Ca3MgNb2O9 [P21/c] / r2SCAN meta-GGA / electron m* at 12° relative to the a axis: 1.1 m0 / effective mass of electrons along the crystallographic b axis: 1.7 m0 / electron effective mass in a direction tilted 12 degrees from the perpendicular to the ab plane: 2.0 m0
Ga2MoRh3 [No. 123] / r2SCAN meta-GGA / principal EFG component V_zz at the Mo site: 3.09 ×10²¹ V/m² / Mo quadrupolar asymmetry parameter η_Q: 0.00 / magnitude of C_Q(Mo): 1.64 MHz / highest zero-field quadrupole resonance frequency of the Mo nuclei: 0.493 MHz / principal EFG component V_zz at the Ga site: -1.79 ×10²¹ V/m² / Ga quadrupolar asymmetry parameter η_Q: 0.00